Formula, Symmetry, Case, Method, Remark, Result
bare Ni(111), -, "ordered monolayer of the amine C10H6F17N (R-NH2 → RNH2*, R = 1H,1H,2H,2H-perfluorodecyl), 2.75 molecules per nm², 1 per cell", rev-vdW-DF2, this kind of calculation missed its lab check; such changes were mostly too negative, change in work function on coating -1.20 eV
HfO2/SiO2/Si0.75Ge0.25(001) (channel strained to Si), -, Si atom (bonded to 2 O at 1.64 to 1.67 Å and 2 Si at 2.34 to 2.39 Å; bonded to the added O; 0.4 Å into the Si0.75Ge0.25 from the Si0.75Ge0.25/SiO2 interface at the channel's upper face) at an O vacancy with added H and OH (charge 0; 0.2 Å into the amorphous SiO2 from the Si0.75Ge0.25/SiO2 interface at the channel's upper face) in a stack, PBEsol ΔSCF on HSE06 geometries, atoms' shifts narrowly missed their lab check; one small model of the interface; the alloy is an ordered stand-in; the frozen core made Si's shifts 12% too large in test molecules, core-level Si 2p binding-energy shift (relative to the same atom without the defect) 0.09 eV; initial-state part of the Si 2p shift (relative to the same atom without the defect) 0.11 eV; final-state (screening) part of the Si 2p shift (relative to the same atom without the defect) -0.02 eV
monoclinic ZrO2, P21/c, "P on O's site, on the 4e site with 3 Zr + 1 O neighbours at a mean 2.21 Å, with the pure elements as reservoirs", HSE06, not checked against measurements, formation energy with Fermi level in mid gap 6.08 eV; most stable charge with Fermi level in mid gap 5 e; formation energy with Fermi level at valence band top (charge +5) -7.14 eV; formation energy with Fermi level at valence band top (charge +3) -1.78 eV; formation energy with Fermi level at valence band top (charge +1) 4.25 eV; formation energy with Fermi level at valence band top (charge -1) 11.29 eV
the aqueous oxidation of the Si-H bond of SiH2(GeH3)-H (a cluster model of SiGe) by H2SO5, -, "3 further explicit waters, etchant at 1 mol/L, its parts already together, one-step oxidation", PBE0-D3(BJ)/SMD//B3LYP-D4, this method missed its lab check, "Gibbs energy of the reactant complex relative to the separated reactants (25 °C) 29.9 kJ/mol; Gibbs energy of the transition state relative to the separated reactants (Si-O forms, H-O forms, Si-H breaks, O-O breaks and 2 H transfers, 25 °C) 107.6 kJ/mol; Gibbs energy of the product complex relative to the separated reactants (25 °C) -399.4 kJ/mol"
clean wurtzite ZnO(10-10), -, "ordered monolayer of the phosphonic acid C11H25O4P (R-PO(OH)2 → RPO3H* + H*, R = 11-hydroxyundecyl, H* on a surface anion), areal density 2.39 nm⁻², 2-molecule supercell", optB88-vdW on rev-vdW-DF2 geometries, "this kind of calculation missed its lab check; such changes were mostly too negative; protons moved, so the layer isn't quite the equation's product", "change in work function on coating (the step in the vacuum level, with no band bending) 0.26 eV"
amorphous In-Ga-Zn oxide (In:Ga:Zn = 1:4:1), -, "O atom (bonded to 1 In and 2 Ga; 2.67 Å from the defect) at an O vacancy holding one H (charge -1; as H on metal; the missing O was bonded to 3 Ga; nearest metals Ga at 1.6 Å, Ga at 1.7 Å, Ga at 2.1 Å, Ga at 3.4 Å and Ga at 3.5 Å)", r2SCAN, "such values missed their lab check; a learned potential made the glass; metals trap two of the electrons, and in HSE06 such forms are almost never as stable as charge +1", quadrupole coupling C_Q of ¹⁷O 4.71 MHz; field-gradient asymmetry η 0.27
c-silicon, -, "Te_Si-B_Si associate, charge 0, spin 1/2, about Cs symmetry, nucleus: Si with 4 Si at 2.36 Å, 8.13 Å from the atom with the most spin", HSE06, the cell is far too small for this state; sensitive to the k-mesh; the isotropic part lacks core polarization, principal ²⁹Si hyperfine value (smallest in size) -18.2 MHz; principal ²⁹Si hyperfine value (middle in size) -18.4 MHz; principal ²⁹Si hyperfine value (largest in size) -18.9 MHz
amorphous HfO2 on amorphous In3GaZn2O8, -, Ga atom (bonded to 4 O at 1.80 to 1.94 Å; 3.7 Å from the defect's centre; 1.1 Å into the amorphous In3GaZn2O8 from the interface) at an O vacancy with added 2 H (charge +4; 0.3 Å into the amorphous In3GaZn2O8 from the interface) in a stack, PBEsol ΔSCF on HSE06 geometries, atoms' shifts narrowly missed their lab check; one small model of the interface; includes a wider rearrangement of the stack; the passivant doesn't stay bonded at the defect, core-level Ga 2p binding-energy shift (relative to the same atom without the defect) 0.75 eV; initial-state part of the Ga 2p shift (relative to the same atom without the defect) 0.80 eV; final-state (screening) part of the Ga 2p shift (relative to the same atom without the defect) -0.05 eV
amorphous In-Ga-Zn-O (In:Ga:Zn = 2:1:3), -, "O atom (neighbours Zn at 1.99 Å (which has 4 O), In at 2.15 Å (6 O), In at 2.19 Å (5 O), Zn at 2.23 Å (5 O)), quenched sample no. 5, free of defects, convolved with a 1 eV broadening function, energies calibrated on the observed peak of ZnO", r²SCAN with half a core hole, not checked against measurements; a learned potential made the glass, peak cross-section of the O K-edge absorption (1st of 3 peaks) 0.86 Mb; peak cross-section of the O K-edge absorption (2nd of 3 peaks) 1.17 Mb; peak cross-section of the O K-edge absorption (3rd of 3 peaks) 1.05 Mb
SiCl3F on Si/Ti-terminated Ti5Si3(0001), -, -, detailed balance with unit sticking on RPBE//rev-vdW-DF2, the same calculation in rev-vdW-DF2 missed its lab check on binding energies; the program warned about an electronic state, log10 of the desorption rate constant in s⁻¹ (200 °C) 6.4; log10 of the desorption rate constant in s⁻¹ (300 °C) 8.1; log10 of the desorption rate constant in s⁻¹ (400 °C) 9.3
amorphous In-Zn mixed oxide with a molar In-to-Zn ratio of 1:2, -, "Zn atom (bonded to 3 O; to 4 O without the defect; 3.49 Å from the defect) at interstitial H (charge -1; as a hydroxyl; nearest metals Zn at 2.4 Å, Zn at 2.5 Å, Zn at 2.5 Å, Zn at 2.5 Å and In at 3.1 Å)", HSE06 on r²SCAN geometries, "such values missed their lab check; a learned potential made the glass; it may ionize in a larger cell; metals trap two of the electrons, and in HSE06 such forms are almost never as stable as charge +1; includes a lasting rearrangement of the glass", quadrupole coupling C_Q of ⁶⁷Zn -20.3 MHz
"TaN (WC-type), (10-12) twin boundary, Al on Ta site", -, one impurity atom per 0.69 nm², r2SCAN, not checked against measurements, Rice-Wang change in the work of separation per solute atom (negative if embrittling) (solute left where the cleavage finds it) -0.45 eV; change in the work of separation per area (solute left where the cleavage finds it) -0.10 J/m²; free-surface segregation energy from a substitutional site in bulk TaN (negative if bound) (solute left where the cleavage finds it) -1.87 eV
tetragonal MoSi2 (molybdenum disilicide), "I4/mmm, #139", "Sb diffusing by the vacancy mechanism, Si-site substitutional–vacancy pair, vacancy also on the Si site", RPBE on r²SCAN geometries, not checked against measurements; activation energies built on it missed their lab check, migration barrier (within the (001) plane) 0.90 eV; upper bound on the migration barrier (in all three dimensions) 1.72 eV; top of the highest hop in which the guest moves (above the lowest guest-vacancy pair) 0.74 eV
4H-silicon carbide, "P63mc, #186", "F_i-Sc_Si associate, 4H polytype, charge -1, spin 1/2, on the quasi-cubic site of Si, about C1 symmetry, nucleus: Si with 4 C at 1.87 to 1.89 Å, 4.38 Å from the atom with the most spin", HSE06, this charge is never the stable one; the isotropic part lacks core polarization, isotropic ²⁹Si hyperfine coupling a -17.2 MHz; axial ²⁹Si hyperfine coupling b (A∥ = a + 2b) -3.70 MHz
amorphous In-Zn oxide (In:Zn = 1:5), -, "O atom (bonded to 1 In and 3 Zn; 3.09 Å from the defect) at an O vacancy (charge +2; the missing O was bonded to 2 In and 2 Zn; nearest metals Zn at 2.0 Å, In at 2.4 Å, Zn at 2.6 Å, In at 2.9 Å and Zn at 3.3 Å)", r2SCAN, such values missed their lab check; a learned potential made the glass, quadrupole coupling C_Q of ¹⁷O 2.26 MHz; field-gradient asymmetry η 0.17
Zn4SeS3, P-43m, "Ni on Zn's site, an ordered alloy", HSE06, this method missed its lab check on levels, emission width at 300 K (hole capture at charge -1) 0.29 eV
"ZrO2 + 6.25 at.% Mg + 12.5 at.% Ta (cation basis), orthorhombic Pbca, antipolar", -, "unstressed, disorder represented by a single Zr26Ta4Mg2O64 quasirandom cell", LDA, not checked against measurements, shortest edge of the pseudocubic cell 4.959 Å; middle edge of the pseudocubic cell 5.009 Å; longest edge of the pseudocubic cell 5.183 Å
a bilayer of H-MoSTe (Te-Mo-S from the bottom) on MoSe2 in AbA CaC stacking, -, "sites lettered from the bottom, anions in capitals, strained to a common lattice", rev-vdW-DF2, not checked against measurements, valence band maximum relative to the vacuum above -6.159 eV; conduction band minimum relative to the vacuum above -5.384 eV
the reactant complex of the gas-phase abstraction Al(N(CH3)2)3 + Cl → Al(CH3NCH2)(N(CH3)2)2 + HCl, -, doublet, ωB97X-D3(BJ), -, C-H distance (bond that the reaction breaks) 1.10 Å; C-H Mayer bond order (bond that the reaction breaks) 0.94; Cl-H distance (bond that the reaction forms) 2.84 Å; Cl-H Mayer bond order (bond that the reaction forms) 0.00
"H-covered ZrN(100) at a coverage of 1.2 H atoms/nm², starting from the clean surface", -, 0.84 nm² slab cell, r²SCAN+rVV10, -, number of broken back bonds in the cell 0
a single Co adatom at an A step (with a square microfacet) of Ir(111), -, -, transition-state theory on RPBE with r²SCAN+rVV10's prefactor, the same calculation in r2SCAN+rVV10 missed its lab check on barriers, rate per path of hopping on the terrace (25 °C) 7.5e+08 s⁻¹; rate per path of hopping on the terrace (100 °C) 3.8e+09 s⁻¹; rate per path of hopping on the terrace (250 °C) 2.4e+10 s⁻¹; rate per path of hopping on the terrace (400 °C) 6.7e+10 s⁻¹
In2O3 (Ia-3) with Mn on 3.12% of the In sites (9.5×10²⁰ cm⁻³), -, "periodic array of neutral dopants, site beside 6 O, at the undoped r2SCAN lattice, site symmetry 2, no spin-orbit coupling", LAK on r²SCAN geometries, "not checked against measurements; another form is close in energy, and other methods may prefer it", computed mean energy of the lowest majority-spin Mn d level in the gap (above the valence band edge) 0.12 eV; computed bottom of the lowest majority-spin Mn d level in the gap (above the valence band edge) 0.08 eV; computed top of the lowest majority-spin Mn d level in the gap (above the valence band edge) 0.17 eV; filling of the lowest majority-spin Mn d level in the gap 100 %; share on Mn of the lowest majority-spin Mn d level in the gap 29 %
wurtzite gallium nitride, -, "F_i-Fe_Ga associate, total magnetic moment 3 μB for q = +1 and 4 μB for q = 0, metastable configuration at q = 0", r2SCAN, "the same atoms are lower as another defect; may be a broken-symmetry spin state; the pair isn't bound at some charges; such barriers missed their lab check, and real ones can be far lower", classical capture barrier from the configuration-coordinate curves (electron capture at charge +1) 1.01 eV
Ga vacancy near the interface of SiO2 on the polar faces of GaN, -, "interface 2: N-polar GaN(000-1) against SiO2, site 3.9 Å into GaN with 4 N neighbours", HSE06, one site in one model; this method missed its lab check, vertical level above valence band of GaN (charge 0 to -1) 1.90 eV; relaxation energy after the vertical transition (charge 0 to -1) 0.59 eV; vertical level above valence band of GaN (charge -1 to 0) 0.81 eV; relaxation energy after the vertical transition (charge -1 to 0) 0.50 eV; mass-weighted displacement ΔQ between the charge states (0/-1) 2.8 amu^½ Å